Calculated properties

With r²SCAN on HSE06 geometries, we obtain for an Ag substitutional on Al in w-aluminium nitride (charge -1, spin 1/2, about C3v symmetry, nucleus: Al with 4 N at 1.89 to 1.91 Å, 7.09 Å from the atom with the most spin) (remark: the isotropic part lacks core polarization) an isotropic ²⁷Al hyperfine coupling a of 8.53 MHz and an axial ²⁷Al hyperfine coupling b (A∥ = a + 2b) of 1.15 MHz.